As2 S1 Se3 Sr1 (P1), P1-ordered, unlike-pair fraction 36% by HSE06 hybrid DFT -> volume 29.6 Å³ per atom
Sc2TaC2 (C2/c), -2% biaxial strain in the (001) plane by HSE06 hybrid DFT -> volume 14.0 Å³ per atom